Computed values

crystal  symmetry  case  method  remark  result
α-TeO2  P41212  substitutional yttrium on the tellurium site (YTe)  r2SCAN, against HSE06's band edges  -  defect donor level below the conduction band edge 3.28 eV; defect acceptor level above the valence band edge 0.88 eV; depth ΔE of the deepest defect level from the closer of Ec and Ev 0.88 eV; defect emission peak energy 2.47 eV; classical capture barrier height in the configuration coordinate diagram 1.71 eV
Sn3GeO8  Immm  bromine interstitial (Br_i)  r2SCAN, against HSE06's band edges  -  defect donor level below the conduction band edge 0.67 eV; depth ΔE of the deepest defect level from the closer of Ec and Ev 1.43 eV
PbZrO3  Pbam  fluorine interstitial (F_i)  r2SCAN, against HSE06's band edges  -  defect donor level below the conduction band edge 2.76 eV; defect acceptor level above the valence band edge 1.10 eV; depth ΔE of the deepest defect level from the closer of Ec and Ev 1.10 eV
SrCa2O3  P-3m1  interstitial Zn  r2SCAN, against HSE06's band edges  -  defect donor level below the conduction band edge 0.53 eV; depth ΔE of the deepest defect level from the closer of Ec and Ev 0.53 eV
calciotantite (CaTa4O11)  -  substitutional zirconium on the tantalum site (ZrTa)  r2SCAN, against HSE06's band edges  -  defect donor level below the conduction band edge 3.79 eV; depth ΔE of the deepest defect level from the closer of Ec and Ev 1.32 eV; defect acceptor level above the valence band edge 1.32 eV
Ga3AlN4  Pm  substitutional vanadium on the gallium site  r2SCAN, against HSE06's band edges  -  defect donor level below the conduction band edge 1.54 eV; depth ΔE of the deepest defect level from the closer of Ec and Ev 1.54 eV
Cu2ZnGeTe3S  Cm  beryllium interstitial (Be_i)  r2SCAN+rVV10, against HSE06's band edges  -  defect donor level below the conduction band edge 0.44 eV; depth ΔE of the deepest defect level from the closer of Ec and Ev 0.05 eV
beta-CdP2  -  substitutional silicon on the phosphorus site (SiP)  r2SCAN, against HSE06's band edges  -  defect donor level below the conduction band edge 1.87 eV; defect acceptor level above the valence band edge 0.73 eV; depth ΔE of the deepest defect level from the closer of Ec and Ev 0.73 eV
CuPt-type InGaP2  -  hydrogen interstitial (H_i)  r2SCAN, against HSE06's band edges  -  defect donor level below the conduction band edge 0.40 eV; defect acceptor level above the valence band edge 1.09 eV; depth ΔE of the deepest defect level from the closer of Ec and Ev 0.40 eV; defect formation energy of the +1 hydrogen interstitial at the valence band edge with respect to gaseous H2 0.91 eV
Y2Mo4O15  P21/c  substitutional vanadium on the yttrium site  r2SCAN, against HSE06's band edges  -  defect donor level below the conduction band edge 2.40 eV; defect acceptor level above the valence band edge 4.03 eV; depth ΔE of the deepest defect level from the closer of Ec and Ev 2.40 eV
In2AsP  P-4m2  nickel interstitial (Ni_i)  r2SCAN+rVV10, against HSE06's band edges  -  defect donor level below the conduction band edge 0.35 eV; depth ΔE of the deepest defect level from the closer of Ec and Ev 0.35 eV
monoclinic Ga2O3  -  silver interstitial (Ag_i)  a hydrogen-like model (on r2SCAN's band mass)  a hydrogen-like estimate  defect donor level below the conduction band edge 0.03 eV
Ag3PS4  Pmn21  magnesium interstitial (Mg_i)  r2SCAN, against HSE06's band edges  -  defect donor level below the conduction band edge 0.92 eV; depth ΔE of the deepest defect level from the closer of Ec and Ev 0.92 eV
TlY(BO3)2  R-3  vacancy on the oxygen sublattice (VO)  r2SCAN, against HSE06's band edges  -  defect donor level below the conduction band edge 1.67 eV; depth ΔE of the deepest defect level from the closer of Ec and Ev 1.67 eV
Bi2OS2  P4/nmm  copper interstitial (Cu_i)  a hydrogen-like model (on r2SCAN+rVV10's band mass)  a hydrogen-like estimate  defect donor level below the conduction band edge 0.00 eV; depth ΔE of the deepest defect level from the closer of Ec and Ev 0.00 eV
CsBe4(BO3)3  Pnma  interstitial H  r2SCAN, against HSE06's band edges  -  defect donor level below the conduction band edge 3.38 eV; depth ΔE of the deepest defect level from the closer of Ec and Ev 3.38 eV; defect acceptor level above the valence band edge 3.85 eV; defect formation energy of the +1 hydrogen interstitial at the valence band edge with respect to gaseous H2 -1.86 eV
In3Ga5O12  Ia-3d  oxygen interstitial (O_i)  r2SCAN, against HSE06's band edges  -  defect donor level below the conduction band edge 2.28 eV; defect acceptor level above the valence band edge 3.08 eV; depth ΔE of the deepest defect level from the closer of Ec and Ev 1.11 eV
wurtzite BeO  -  hydrogen interstitial (H_i)  r2SCAN, against HSE06's band edges  -  defect donor level below the conduction band edge 4.25 eV; depth ΔE of the deepest defect level from the closer of Ec and Ev 4.25 eV; defect acceptor level above the valence band edge 5.33 eV; H⁺ interstitial formation energy at the valence band edge -0.80 eV
Ga8SbAs7  F-43m  interstitial Cu  a hydrogen-like model (on r2SCAN's band mass)  a hydrogen-like estimate  defect donor level below the conduction band edge 0.01 eV; depth ΔE of the deepest defect level from the closer of Ec and Ev 0.01 eV
HgCd2S3  Cc  substitutional germanium on the sulfur site (GeS)  r2SCAN+rVV10, against HSE06's band edges  -  defect donor level below the conduction band edge 0.51 eV; defect acceptor level above the valence band edge 1.24 eV; depth ΔE of the deepest defect level from the closer of Ec and Ev 0.51 eV; defect emission peak energy 0.00 eV; classical capture barrier height in the configuration coordinate diagram 0.01 eV
gamma-Ca2GeO4  -  copper interstitial (Cu_i)  r2SCAN, against HSE06's band edges  -  defect donor level below the conduction band edge 1.31 eV; depth ΔE of the deepest defect level from the closer of Ec and Ev 1.57 eV; defect acceptor level above the valence band edge 4.15 eV
GeSiS4  I-4  substitutional antimony on the germanium site (SbGe)  r2SCAN, against HSE06's band edges  -  defect donor level below the conduction band edge 1.75 eV; defect acceptor level above the valence band edge 2.11 eV; depth ΔE of the deepest defect level from the closer of Ec and Ev 1.75 eV
orthorhombic SnWO4  -  nickel interstitial (Ni_i)  r2SCAN, against HSE06's band edges  -  defect donor level below the conduction band edge 0.24 eV; depth ΔE of the deepest defect level from the closer of Ec and Ev 0.77 eV
cubic CdTe  F-43m  sodium interstitial (Na_i)  a hydrogen-like model (on r2SCAN's band mass)  a hydrogen-like estimate  defect donor level below the conduction band edge 0.01 eV; depth ΔE of the deepest defect level from the closer of Ec and Ev 0.01 eV